Simulation summary

Formula, System, Method, Remark, Maxwellian EII rate coefficient at kT_e = 2 eV [m³/s], Maxwellian EII rate coefficient at kT_e = 3 eV [m³/s], Maxwellian EII rate coefficient at kT_e = 5 eV [m³/s], Maxwellian EII rate coefficient at kT_e = 10 eV [m³/s]
gaseous Zr(OMe), name: methoxozirconium, binary-encounter-Bethe (BEB) theory on G0W0 levels//ωB97X-D3(BJ), not checked against measurements, 3.6e-15, 1.3e-14, 4.4e-14, 1.3e-13
gaseous HfO(OH)2, name: dihydroxooxohafnium, binary-encounter-Bethe (BEB) theory on G0W0 levels//ωB97X-D3(BJ), not checked against measurements, 2.5e-16, 2.2e-15, 1.4e-14, 7.2e-14